Simulation summary

Y<sub>2</sub>FeGa<sub>6</sub> [Fm-3m], (1 1 1) slab, 14.8 Å film | r2SCAN | electron work function: 4.25 eV